crystal; space group; case; theory; remark; result
ZnPt₄Fe; No. 123; -1.5% (001) biaxial strain; AM05; -; "electronic density of states near the Fermi level (within about 0.2 eV) 0.593 states/eV per atom; DOS spin polarization near EF -15.92 %; maximum local spin moment 2.896 μB"
Hg6Se4TeS; C222; on the lattice of Cd6Se4TeS; TPSSh; -; calculated smallest direct gap 0.248 eV
W₅Al; No. 12; -; PET-OMAD-S (machine-learned potential); without LO-TO splitting; ω_max(Γ) 322 cm^-1
Sn₄Ag₃Co; No. 164; -; BLYP; doubtful: it includes the strain energy of another functional's geometry; formation enthalpy 0.16 eV/atom